Relaxed structures from a DFT study of the reaction (CH3)3CNH2* → (CH3)3CNH* + H* on Mo(110) precovered with 10.7 F per nm²

They can include metastable forms and reference structures, such as a clean host or a free molecule. Learned potentials proposed many of the starting structures, and made any amorphous part.

A slab (F12Mo64), relaxed in rev-vdW-DF2 with the first 32 atoms held:
76
Lattice="10.9074 0 0 -3.6358 10.2836 0 0 0 25" pbc="T T F"
Mo 0 0 6
Mo 2.727 0 6
Mo 5.454 0 6
Mo 8.181 0 6
Mo -0.909 2.571 6
Mo 1.818 2.571 6
Mo 4.545 2.571 6
Mo 7.272 2.571 6
Mo -1.818 5.142 6
Mo 0.909 5.142 6
Mo 3.636 5.142 6
Mo 6.363 5.142 6
Mo -2.727 7.713 6
Mo 0 7.713 6
Mo 2.727 7.713 6
Mo 5.454 7.713 6
Mo 0.909 1.285 8.226
Mo 3.636 1.285 8.226
Mo 6.363 1.285 8.226
Mo 9.089 1.285 8.226
Mo 0 3.856 8.226
Mo 2.727 3.856 8.226
Mo 5.454 3.856 8.226
Mo 8.181 3.856 8.226
Mo -0.909 6.427 8.226
Mo 1.818 6.427 8.226
Mo 4.545 6.427 8.226
Mo 7.272 6.427 8.226
Mo -1.818 8.998 8.226
Mo 0.909 8.998 8.226
Mo 3.636 8.998 8.226
Mo 6.363 8.998 8.226
Mo 5.474 0.015 10.425
Mo 8.2 0.013 10.403
Mo -0.9 2.561 10.441
Mo 0.91 5.124 10.429
Mo 6.391 5.148 10.429
Mo 3.65 5.157 10.43
Mo -3.62 10.27 10.437
Mo -0.906 10.271 10.422
Mo 1.844 2.534 10.506
Mo 4.541 2.577 10.54
Mo 7.259 2.602 10.476
Mo 9.075 5.138 10.459
Mo -2.713 7.704 10.52
Mo 0.017 7.684 10.522
Mo 2.721 7.72 10.53
Mo 5.442 7.745 10.478
Mo 9.131 1.299 12.509
Mo -0.093 3.844 12.538
Mo 6.445 1.187 12.593
Mo 4.646 6.328 12.585
Mo 7.24 6.44 12.628
Mo 0.841 9.035 12.648
Mo 6.305 9 12.648
Mo -1.892 9.058 12.63
Mo 0.965 1.229 12.685
Mo 8.195 3.745 12.685
Mo 2.681 3.9 12.65
Mo 5.421 4.028 12.738
Mo -0.779 6.244 12.732
Mo 3.609 9.185 12.745
Mo 3.722 1.035 12.763
Mo 1.887 6.211 12.754
F 1.171 3.153 14.064
F 8.526 5.703 14.133
F 7.636 8.176 14.076
F -0.594 8.321 14.092
F 3.979 3.594 14.229
F 3.414 6.512 14.226
F 2.163 8.732 14.213
F 2.333 0.928 14.325
F 5.205 1.345 14.25
F 6.794 3.66 14.263
F 4.979 9.014 14.302
F 0.597 6.088 14.375
